Calculated properties

amorphous HfO2 with 6.7 OH per nm², reaction Hf(NMe2)4 → Hf(NMe2)3* + NMe2* (Hf(NMe2)4 = tetrakis(dimethylamido)hafnium), 1.19 nm² cell, gas at 10 Pa / transition-state theory on rev-vdW-DF2//r2SCAN+rVV10 (remark: this method missed its lab check on sticking probabilities; includes a rearrangement of the surface; one patch of a glass that a learned potential made; with estimated vibrations) / decadic logarithm of the rate coefficient in s⁻¹ for reaction out of the adsorbed state at 250 °C 10.4
clean W(110), reaction C4H12NSi* + H2O → C4H13NSi + OH* at a full inhibitor layer of bis(dimethylamino)dimethylsilane (bound by SiMe2(NMe2)2 → SiC4H12N* + C2H6N*; 1.3 per nm²), 1.48 nm² surface unit cell, gas-phase pressure of 10 Pa / transition-state theory on optB88-vdW//r2SCAN+rVV10 (remark: r2SCAN+rVV10 missed its lab check on layers' densities and losses; the products lie above the transition state; with estimated vibrations) / decadic logarithm of the rate coefficient in s⁻¹ for reaction out of the adsorbed state at 250 °C 11.6
bare TiSi₂(001) in the C54 phase, reaction Ru(tmm)(CO)3 → Ru(tmm)(CO)2* + CO* (Ru(tmm)(CO)3 = tricarbonyl(trimethylenemethane)ruthenium) at a full inhibitor layer of aniline (bound by aniline → C6H6N* + H*; 4.5 per nm²), 1.57 nm² surface unit cell, gas-phase pressure of 10 Pa / transition-state theory on rev-vdW-DF2//r2SCAN+rVV10 (remark: not checked against measurements; from a constrained structure, not a true saddle; the inhibitors move aside, over an unknown barrier; the slab has a lower form; with estimated vibrations) / decadic logarithm of the rate coefficient in s⁻¹ for reaction out of the adsorbed state at 250 °C -32.5
clean TiN(100) surface, reaction Ru(dmbd)(CO)3 → Ru(dmbd)(CO)2* + CO* (Ru(dmbd)(CO)3 = tricarbonyl(2,3-dimethylbutadiene)ruthenium) at a full inhibitor layer of butylphosphonic acid (bound by BuPO3H2 → PC4H10O3* + ½ H2; 5.6 per nm²), 1.78 nm² surface unit cell, gas-phase pressure of 10 Pa / transition-state theory on optB88-vdW//r2SCAN+rVV10 (remark: not checked against measurements; a surface atom is drawn up, over an unknown barrier; from a constrained structure, not a true saddle; its electronic state is in doubt; with estimated vibrations) / decadic logarithm of the rate coefficient in s⁻¹ for reaction out of the adsorbed state at 250 °C -93.5
non-crystalline Al₂O₃ with 7.2 surface OH groups per square nanometer, reaction O-H* + MoCp2H2 → O-MoH2(C5H5)* + CpH (MoCp2H2 = bis(cyclopentadienyl)dihydridomolybdenum) at a full inhibitor layer of aniline (bound by aniline + OH* → C6H6N* + H2O; 4.5 per nm²), 1.11 nm² surface unit cell, gas-phase pressure of 10 Pa / transition-state theory on HSE06-D3(BJ)//r2SCAN+rVV10 (remark: not checked against measurements; from a constrained structure, not a true saddle; one patch of a glass that a learned potential made; the slab has a lower form; with estimated vibrations) / decadic logarithm of the rate coefficient in s⁻¹ for reaction out of the adsorbed state at 250 °C -60.4
amorphous Si₃N₄ with 4.3 NH₂ and 4.3 NH per 100 Å² of surface, reaction Hf(NEtMe)4 → HfC12H32N4* (in which the surface's N-Si bond parts; Hf(NEtMe)4 = tetrakis(ethylmethylamido)hafnium), 2.33 nm² surface unit cell, gas-phase pressure of 10 Pa / transition-state theory on rev-vdW-DF2//r2SCAN+rVV10 (remark: this method missed its lab check on sticking probabilities; its edge-sharing tetrahedra may be unusually reactive; one patch of a glass that a learned potential made; other bonds change too; the slab has a lower form; with estimated vibrations) / decadic logarithm of the rate coefficient in s⁻¹ for reaction out of the adsorbed state at 250 °C -0.4
clean Cu(111), reaction [C4H9S]* + Hf(OtBu)4 → OtBu* + [C4H9S]Hf(OtBu)3* (Hf(OtBu)4 = tetrakis(tert-butoxo)hafnium) at a full inhibitor layer of butanethiol (bound by BuSH → C4H9S* + ½ H2; 6.1 per nm²), 1.48 nm² surface unit cell, gas-phase pressure of 10 Pa / transition-state theory on optB88-vdW//r2SCAN+rVV10 (remark: not checked against measurements; a higher saddle may lie on the way; a surface atom is drawn up, over an unknown barrier; an inhibitor lifts off the surface, over an unknown barrier; an unconfirmed saddle; with estimated vibrations) / decadic logarithm of the rate coefficient in s⁻¹ for reaction out of the adsorbed state at 250 °C -10.0
clean Ru(0001), reaction Hf(NMe2)4 → Hf(NMe2)3* + NMe2* (Hf(NMe2)4 = tetrakis(dimethylamido)hafnium) at a full inhibitor layer of butanethiol (bound by BuSH → C4H9S* + ½ H2; 5.7 per nm²), 1.57 nm² surface unit cell, gas-phase pressure of 10 Pa / transition-state theory on optB88-vdW//r2SCAN+rVV10 (remark: not checked against measurements; a surface atom is drawn up, over an unknown barrier; from a constrained structure, not a true saddle; with estimated vibrations) / decadic logarithm of the rate coefficient in s⁻¹ for reaction out of the adsorbed state at 250 °C -57.9